First-principles data

clean TiN (100) facet, reaction C12H28NSi* + H2 → SiMe2(nOct)(NMe2) + H* at a full inhibitor layer of (dimethylamino)dimethyl(octyl)silane (bound by SiMe2(nOct)(NMe2) → SiC12H28N* + ½ H2; 1.1 per nm²), 1.78 nm² periodic slab, gas held at 10 Pa / transition-state theory on r²SCAN+rVV10 (remark: this method missed its lab check on layers' densities and losses; crowded by its periodic images; the reference surface relaxed to a lower form) / Arrhenius activation energy of the reaction from the adsorbed state (250 °C): 0.61 eV / log10 of the prefactor of the reaction from the adsorbed state in s⁻¹ (250 °C): 11.8 / log10 of the rate constant of the reaction from the adsorbed state in s⁻¹ (250 °C): 5.9 / log10 of the reverse rate constant in s⁻¹ (250 °C): 2.7 / log10 of the reaction probability per collision (250 °C): -11.5
a-HfO2 with an OH site density of 6.7 sites/nm², reaction O-H* + HfI4 → O-HfI3* + HI at a full inhibitor layer of (dimethylamino)trimethylsilane (bound by SiMe3(NMe2) + H* → SiC3H9* + C2H7N; 2.5 per nm²), 1.19 nm² periodic slab, gas held at 10 Pa / transition-state theory on optB88-vdW//r²SCAN+rVV10 (remark: not checked against measurements; one patch of a glass that a learned potential made; with estimated vibrations) / Arrhenius activation energy of the reaction from the adsorbed state (250 °C): 1.43 eV / log10 of the reverse rate constant in s⁻¹ (250 °C): -1.2 / Arrhenius activation energy of desorption of the gaseous product (250 °C): 0.42 eV / log10 of the rate constant of desorption of the gaseous product in s⁻¹ (250 °C): 11.4 / log10 of the reaction probability per collision (250 °C): -10.1